Q: What does LAK give for PdIn [Pm-3m] (r2SCAN structure)?
A: The average Fermi velocity is 12.2 ×10⁵ m/s.

Task: estimate the PBE0-D3(BJ)//ωB97X-D3(BJ) result for the gas-phase dissociative ionization e⁻ + ScH(OMe)2 → Sc(OMe)2⁺ + H + 2 e⁻ (remark: not checked against measurements).
Answer: thermochemical threshold E_th(0 K) 8.61 eV

Task: estimate the LDA result for rock salt GaN with Ca on 6.25% of the cation sites and compensating vacancies on 2.08% of the N sites (stress-free, one quasi-random Ga45Ca3N47 cell) (remark: not checked against measurements).
Answer: unit-cell edge length a 4.265 Å

Task: estimate the ωB97M-V//ωB97X-D3(BJ) result for the gas-phase dissociative electron attachment e⁻ + Hf(OiPr)3 → Hf(OiPr)2 + OiPr⁻ (remark: not checked against measurements).
Answer: thermochemical threshold E_th(0 K) 3.11 eV